Simulation summary

CaCrRh2 [P4/mmm], at 6 GPa
functional: OFR2
density of states within about 0.2 eV of the Fermi level: 0.632 states/eV per atom
mean Fermi velocity: 3.799 10⁵ m/s
spin polarisation near the Fermi level: 28.96 %
largest spin moment on one atom: 2.119 μB

PuSbTe [P4/nmm]
functional: LDA
density of states within about 0.2 eV of the Fermi level: 2.212 states/eV per atom
spin polarisation near the Fermi level: 88.72 %
largest spin moment on one atom: 4.805 μB

TiIr2Ga [I4/mmm], -2% uniaxial strain along [001]
functional: HSE06
density of states within about 0.2 eV of the Fermi level: 0.188 states/eV per atom
mean Fermi velocity: 8.937 10⁵ m/s
energy relative to the unstrained cell: 5.294 meV/atom
uniaxial stress, positive in tension: -5.968 GPa

V2IrRh [Cmmm], +3.6% shear strain between [100] and [001]
functional: HSE06
density of states within about 0.2 eV of the Fermi level: 0.227 states/eV per atom

WSi [P213], +4.5% uniaxial strain along [111]
functional: LDA
density of states within about 0.2 eV of the Fermi level: 0.604 states/eV per atom
energy relative to the unstrained cell: 29.75 meV/atom
uniaxial stress, positive in tension: 14.73 GPa

Ca2NiAu3Ga4 [P-4m2], +1.2% biaxial strain in the (100) plane
functional: PBEsol
density of states within about 0.2 eV of the Fermi level: 0.476 states/eV per atom
mean in-plane stress, positive in tension: 1.477 GPa

Pd3Ag2Sn [Cmmm]
functional: r2SCAN
density of states within about 0.2 eV of the Fermi level: 0.266 states/eV per atom

Ir6Pt [C2/m]
functional: PBEsol
density of states within about 0.2 eV of the Fermi level: 0.953 states/eV per atom
shear modulus (Hill average): 216.7 GPa
Young's modulus (Hill average): 544.3 GPa
Poisson's ratio (Hill average): 0.256
longitudinal speed of sound in a polycrystal: 5.412 km/s
transverse speed of sound in a polycrystal: 3.100 km/s